L12 NbRu3 (Pm-3m), Gd substituting for Nb, 1 in 8; r2SCAN (remark: doubtful); ΔE_sub 1.6 eV
AuCoNa₂O₄ (Amm2), F-on-O substitution (5-fold site), 1 of 16 replaced; HSE06 (remark: not the ground state); calculated max. energy gap near EF 2.805 eV; calculated energy separation between the highest filled and lowest empty states 2.805 eV; total spin magnetic moment of the cell 9 μ_B; highest spin moment of any atom 2.560 μ_B
filled skutterudite NdOs₄P₁₂, Ru-on-Os substitution, 1 of 8 replaced; HSE06; near-Fermi-level density of states (DOS, window half-width ≈ 0.4 eV) 0.223 states/eV per atom; spin polarization near EF -2.81 %; total spin magnetic moment of the cell 6.463 μ_B; highest spin moment of any atom 3.061 μ_B
AuBiCuSn (P3m1); PET-MAD-S 1.6 (machine-learned potential); volume per atom 22 Å³/atom
Pd8Cu, (110) film, about 12 Å thick ({100} on the underlying cubic axes), with Ni for the outermost Pd; mBEEF; magnetic moment per atom 0.5 μB/atom
TaIrSi (Pnma), neutral Ta vacancy, 24-atom cell, from the pure elements; HSE06 (remark: doubtful: it includes the strain energy of another functional's geometry); E_f 3.5 eV
vanadium(III) oxyfluoride (P4₁2₁2), (001) slab, t_film = 7.6 Å; HSE12; highest spin moment of any atom 1.665 μ_B
Na3Ba3As2Bi (P-62m), (10-10) surface, 21.2 Å film; HSE06; calculated minimum direct energy gap 0.790 eV